First-principles data

* O vacancy holding one H in amorphous Ga-Zn oxide (Ga:Zn = 1:5), charge 0, with H bonded to Ga at 1.64 Å, Ga at 1.73 Å, and 2.31 Å from the nearest O: r²SCAN (remark: a learned potential made the glass) net Bader charge of H -0.45 e
* hexagonal silicon carbide in P6_3mc, No. 186, H_i at the (0001) triple Shockley SF (5,3), 4H polytype, Zhdanov numbers counted towards the Si face, charge +1: r2SCAN (VASP) (remark: a relaxation didn't converge) QTAIM charge q(H) on the minimum-energy site in or adjoining the fault 0.1 e, closest hydrogen–carbon contact at the energetically preferred site in or adjoining the fault 1.114 Å, Bader charge on H in the bulk-like region far from the fault 0.0 e, smallest hydrogen–carbon separation well away from the fault 1.114 Å
* cubic tungsten mononitride in Pm-3m, No. 221, H interstitial migration, at the highest saddle for diffusion in three dimensions, H next to 3 N and 3 W: r²SCAN H Bader charge 0.00 e, hydrogen atomic volume V from Bader partitioning 2.5 Å^3
* O vacancy holding one H in amorphous Ga-Zn oxide (Ga:Zn = 2:1), charge 0, with H bonded to Ga at 1.60 Å, Ga at 2.00 Å, and 2.62 Å from the nearest O: r²SCAN (remark: a learned potential made the glass) net Bader charge of H -0.41 e
* interstitial H in amorphous InGaZnO4 of low density (5.53 g/cm³), charge 0, with H bonded to Zn at 1.67 Å, Zn at 1.72 Å, and 2.24 Å from the nearest O: r²SCAN (remark: a learned potential made the glass) net Bader charge of H -0.21 e
* O vacancy occupied by a single H atom in amorphous In-Ga-Zn-O (In:Ga:Zn = 1:3:2), charge 0, with H bonded to Ga at 1.69 Å, Ga at 1.73 Å, and 2.63 Å from the nearest O: r²SCAN (remark: a learned potential made the glass) net Bader charge of H -0.49 e
* an O vacancy holding one H in amorphous In-Ga-Zn oxide (In:Ga:Zn = 1:3:6), charge 0, with H bonded to Ga at 1.59 Å, Ga at 2.09 Å, and 2.56 Å from the nearest O: r²SCAN (remark: a learned potential made the glass) net Bader charge of H -0.44 e
* cubic molybdenum in Im-3m, No. 229, H interstitial migration, at the highest saddle for diffusion in three dimensions, H next to 5 Mo: r²SCAN H Bader charge -0.52 e, hydrogen atomic volume V from Bader partitioning 3.5 Å^3
* an O vacancy holding one H in amorphous In-Ga oxide (In:Ga = 1:5), charge 0, with H bonded to Ga at 1.54 Å, Ga at 2.02 Å, and 2.32 Å from the nearest O: r²SCAN (remark: a learned potential made the glass) net Bader charge of H -0.40 e